First-principles data

an unsupported 6-cation-layer ZrO2 (001) slab cleaved from the monoclinic P21/c phase (per face and per 27 Å² cell: 2 O exchanged, each for 2 F) was studied in one-shot HSE06 on r2SCAN+rVV10 orbitals and geometries (remark: not checked against measurements; the k-mesh can miss a band edge), where its mean electron affinity χ of the two faces, referenced to the bulk conduction band minimum equals 4.75 eV.
Within one-shot HSE06 on r2SCAN+rVV10 orbitals and geometries, an isolated slab with 6 metal-atom layers built from bulk non-polar Pbcn HfO2 in the (110) orientation (indexing cell: 4.9 × 5.7 × 5.2 Å, adsorbates: none) (remark: not checked against measurements; the k-mesh can miss a band edge) is found to have a mean electron affinity χ of the two faces, referenced to the bulk conduction band minimum of 1.20 eV.
an unsupported 4-cation-layer (101) slab cleaved from ferroelectric o-Hf0.5Zr0.5O2 (Pca21) (clean slab, c as the polar axis, Hf layers alternating with Zr layers) was studied in one-shot HSE06 on r2SCAN+rVV10 orbitals and geometries (remark: not checked against measurements; the k-mesh can miss a band edge), where its EA (bulk band edge, positive polar face) equals 0.95 eV and its E_ea relative to the bulk conduction-band edge (negatively polarised face) equals 1.89 eV.